First-principles data

orthorhombic Ir2Sc3Y [Pmc2_1, No. 26] | r2SCAN meta-GGA | ε_1 at 633 nm: 2.9 | Im(ε) at 633 nm: 16
orthorhombic Al11Ba3 [Immm, No. 71] | r2SCAN meta-GGA | ε_1 at 633 nm: -5.4 | Im(ε) at 633 nm: 28